L10 NiFe
functional: WC
density of states within about 0.2 eV of the Fermi energy: 0.652 states/eV per atom
avg. Fermi velocity vF: 4.429 10⁵ m/s
spin polarization around the Fermi energy: -42.30 %
highest spin moment of any atom: 2.638 Bohr magnetons
experiment: Fe0.5Ni0.5 (alloy, Fm-3m): ordered moment 2.54 μB (single crystal, for Fe, 300 K, disordered, neutron scattering)

CaAg2Ge2 [I4/mmm, #139]
functional: WC
density of states within about 0.2 eV of the Fermi energy: 0.293 states/eV per atom

TiTaMo2Ge2 [P4mm, #99]
functional: HSE06 hybrid DFT
density of states within about 0.2 eV of the Fermi energy: 0.566 states/eV per atom

RhIn2 [Fm-3m, #225]
functional: r2SCAN meta-GGA
density of states within about 0.2 eV of the Fermi energy: 0.492 states/eV per atom
avg. Fermi velocity vF: 8.926 10⁵ m/s
direction-averaged Drude plasma frequency: 7.263 eV
directionally averaged resistivity–mean free path product: 8.998 10⁻¹⁶ Ω m²

EuGe2-type barium disilicide, -2.25% biaxial strain in the (11-20) plane
functional: HSE06 hybrid DFT
density of states within about 0.2 eV of the Fermi energy: 0.252 states/eV per atom
avg. Fermi velocity vF: 6.205 10⁵ m/s

NbO [Pm-3m]
functional: r2SCAN meta-GGA
density of states within about 0.2 eV of the Fermi energy: 0.340 states/eV per atom
direction-averaged Drude plasma frequency: 5.350 eV
directionally averaged resistivity–mean free path product: 11.32 10⁻¹⁶ Ω m²

TiAlC2 [P4/mmm, #123], on the lattice of HfAlC2
functional: r2SCAN meta-GGA
density of states within about 0.2 eV of the Fermi energy: 0.550 states/eV per atom
avg. Fermi velocity vF: 4.381 10⁵ m/s

CoSi2 [I4/mcm], at 1.5 GPa
functional: SCAN+rVV10
density of states within about 0.2 eV of the Fermi energy: 0.310 states/eV per atom

MgScAg2 [Fm-3m, #225], on the lattice of MgScCu2
functional: rSCAN
density of states within about 0.2 eV of the Fermi energy: 0.520 states/eV per atom
avg. Fermi velocity vF: 6.117 10⁵ m/s

SrCu [R-3m, #166], -1% uniaxial strain along [0001]
functional: r2SCAN+SOC
density of states within about 0.2 eV of the Fermi energy: 0.538 states/eV per atom
avg. Fermi velocity vF: 5.173 10⁵ m/s
E_strain: 0.366 meV atom⁻¹
uniaxial stress (tension positive): -0.350 GPa

NbMo4 [R-3m, #166]
functional: HSE06 hybrid DFT
density of states within about 0.2 eV of the Fermi energy: 0.377 states/eV per atom
arithmetic mean of the Voigt and Reuss shear moduli: 123.8 GPa
Young's modulus (Voigt–Reuss–Hill average): 322.1 GPa
elastic stiffness c11: 425.4 GPa
elastic stiffness c12: 173.4 GPa
elastic stiffness c13: 205.1 GPa

ZrCu2Sn2 [I4/mmm]
functional: r2SCAN+SOC
density of states within about 0.2 eV of the Fermi energy: 0.377 states/eV per atom

Ba2CaAl [P4/mmm, #123]
functional: PBEsol+SOC
density of states within about 0.2 eV of the Fermi energy: 0.933 states/eV per atom
avg. Fermi velocity vF: 2.902 10⁵ m/s

ZrPtGe [P-6m2, #187]
functional: r2SCAN meta-GGA
density of states within about 0.2 eV of the Fermi energy: 0.363 states/eV per atom
avg. Fermi velocity vF: 5.650 10⁵ m/s
total energy with respect to the F-43m structure: 134.7 meV atom⁻¹

Zr3MoSi2Ge2 [Pmm2, #25]
functional: SCAN+rVV10
density of states within about 0.2 eV of the Fermi energy: 0.514 states/eV per atom

Sc3PtZn3Si2 [P-62m, #189]
functional: r2SCAN meta-GGA
density of states within about 0.2 eV of the Fermi energy: 0.361 states/eV per atom

WZrS2Se2 [P3m1], +1.6% biaxial strain in the (0001) plane, other dimensions held
functional: HSE06 hybrid DFT
density of states within about 0.2 eV of the Fermi energy: 0.217 states/eV per atom

Zn2SeTe [P4/mmm, #123]
functional: MS2
density of states within about 0.2 eV of the Fermi energy: 0.365 states/eV per atom
avg. Fermi velocity vF: 5.670 10⁵ m/s

TaVGe2Si2 [Amm2, #38]
functional: DFT (PBEsol)
density of states within about 0.2 eV of the Fermi energy: 0.356 states/eV per atom
arithmetic mean of the Voigt and Reuss shear moduli: 129.8 GPa
Young's modulus (Voigt–Reuss–Hill average): 310.1 GPa
direction-averaged Drude plasma frequency: 5.038 eV
directionally averaged resistivity–mean free path product: 12.82 10⁻¹⁶ Ω m²
ν_VRH: 0.195

BaSrNi2Si2 [P4mm, #99], on the lattice of BaCaNi2Si2
functional: HSE06 hybrid DFT
density of states within about 0.2 eV of the Fermi energy: 0.484 states/eV per atom

Heusler HfCo2Ga, -3% uniaxial strain along [111], other dimensions held
functional: LDA (VWN)
density of states within about 0.2 eV of the Fermi energy: 0.688 states/eV per atom
avg. Fermi velocity vF: 2.811 10⁵ m/s
spin polarization around the Fermi energy: 20.35 %
highest spin moment of any atom: 0.404 Bohr magnetons

C49 TiSi2 [Cmcm], +2% biaxial strain in the (100) plane
functional: HISS
density of states within about 0.2 eV of the Fermi energy: 0.185 states/eV per atom
E_strain: 10.66 meV atom⁻¹
mean in-plane normal stress in the tension-positive convention: 6.007 GPa

Y3InN [Pm-3m, #221], +2.25% biaxial strain in the (001) plane
functional: AM05
density of states within about 0.2 eV of the Fermi energy: 0.403 states/eV per atom
E_strain: 13.56 meV atom⁻¹
mean in-plane normal stress in the tension-positive convention: 4.191 GPa

NbAl [Cmmm, #65]
functional: WC
density of states within about 0.2 eV of the Fermi energy: 0.475 states/eV per atom
avg. Fermi velocity vF: 5.238 10⁵ m/s
direction-averaged Drude plasma frequency: 5.500 eV
directionally averaged resistivity–mean free path product: 11.19 10⁻¹⁶ Ω m²